Calculated properties

| Compound | Space group | System | Theory | Phonon-limited TCR at 300 K (r2SCAN, including any SOC correction) [% per K] |
|---|---|---|---|---|
| hexagonal Sc3Sb2Te | P63/mmc | spin-orbit: if heavy | Ziman's formula (on r2SCAN's electron-phonon coupling, with PBEsol's spin-orbit correction) | 0.369 |
| AcMg2Si2 | P4/mmm | spin-orbit: if heavy | Ziman's formula (on r2SCAN's electron-phonon coupling, with PBEsol's spin-orbit correction) | 0.378 |
| orthorhombic Sc3GeTe2 | Immm | spin-orbit: if heavy | Ziman's formula (on r2SCAN's electron-phonon coupling, with PBEsol's spin-orbit correction) | 0.366 |
| rhombohedral GeSbTe3 | R3m | - | Ziman's formula (on r2SCAN's electron-phonon coupling, with PBEsol's spin-orbit correction) | 0.341 |
| HfTa2N | P4/nmm | - | Ziman's formula (on r2SCAN's electron-phonon coupling, with PBEsol's spin-orbit correction) | 0.366 |
| hexagonal BaAg3AuCd | P-6m2 | spin-orbit: if heavy | Ziman's formula (on r2SCAN's electron-phonon coupling, with PBEsol's spin-orbit correction) | 0.339 |
| orthorhombic Ir2PtInSn2 | Amm2 | spin-orbit: if heavy | Ziman's formula (on r2SCAN's electron-phonon coupling, with PBEsol's spin-orbit correction) | 0.346 |
| hexagonal ordered Hf0.75Zr0.25N | P63/mmc | - | Ziman's formula (on r2SCAN's electron-phonon coupling, with PBEsol's spin-orbit correction) | 0.406 |
| tetragonal TaMo3 | P4/nmm | spin-orbit: if heavy | Ziman's formula (on r2SCAN's electron-phonon coupling, with PBEsol's spin-orbit correction) | 0.379 |
| tetragonal W3Si2 | I4/mmm | spin-orbit: if heavy | Ziman's formula (on r2SCAN's electron-phonon coupling, with PBEsol's spin-orbit correction) | 0.378 |
| Sc5Tl2O2 | P4/mmm | - | Ziman's formula (on r2SCAN's electron-phonon coupling, with PBEsol's spin-orbit correction) | 0.401 |
| Ta3NbC4 | Pm-3m | spin-orbit: if heavy | Ziman's formula (on r2SCAN's electron-phonon coupling, with PBEsol's spin-orbit correction) | 0.391 |
| orthorhombic ScHfTiN3 | Imm2 | spin-orbit: if heavy | Ziman's formula (on r2SCAN's electron-phonon coupling, with PBEsol's spin-orbit correction) | 0.438 |
| tetragonal tungsten monophosphide | I41md | - | Ziman's formula (on r2SCAN's electron-phonon coupling, with PBEsol's spin-orbit correction) | 0.389 |
| orthorhombic Zr4Mo3Re3Tc2 | Amm2 | - | Ziman's formula (on r2SCAN's electron-phonon coupling, with PBEsol's spin-orbit correction) | 0.358 |
| orthorhombic CaMg5Au | Cmcm | spin-orbit: if heavy | Ziman's formula (on r2SCAN's electron-phonon coupling, with PBEsol's spin-orbit correction) | 0.363 |
| hexagonal HfTiAlN | P63mc | spin-orbit: if heavy | Ziman's formula (on r2SCAN's electron-phonon coupling, with PBEsol's spin-orbit correction) | 0.423 |
| rhombohedral Li5Pd4Pt | R-3m | spin-orbit: if heavy | Ziman's formula (on r2SCAN's electron-phonon coupling, with PBEsol's spin-orbit correction) | 0.367 |
| tetragonal OsIr3Al4 | P4/mmm | - | Ziman's formula (on r2SCAN's electron-phonon coupling, with PBEsol's spin-orbit correction) | 0.393 |
| orthorhombic ordered NiSb0.5As0.5 | Pmmn | spin-orbit: if heavy | Ziman's formula (on r2SCAN's electron-phonon coupling, with PBEsol's spin-orbit correction) | 0.353 |
| hexagonal Mg2HfN2 | P63mc | spin-orbit: if heavy | Ziman's formula (on r2SCAN's electron-phonon coupling, with PBEsol's spin-orbit correction) | 0.479 |
| hexagonal Hf5CuSn3 | P63/mcm | spin-orbit: if heavy | Ziman's formula (on r2SCAN's electron-phonon coupling, with PBEsol's spin-orbit correction) | 0.341 |
| In2SbTe | P4/mmm | spin-orbit: if heavy | Ziman's formula (on r2SCAN's electron-phonon coupling, with PBEsol's spin-orbit correction) | 0.342 |
| hexagonal Hf4B2BiS | P-6m2 | spin-orbit: if heavy | Ziman's formula (on r2SCAN's electron-phonon coupling, with PBEsol's spin-orbit correction) | 0.384 |